{"compound": "Ni6SiGa", "space_group": "P4/mmm", "method": "PBEsol", "net magnetization [Bohr magnetons per atom]": 0.10}
{"compound": "LiSr2LaSe4", "space_group": "P2/m", "method": "LDA", "E_form [eV/atom]": -1.88}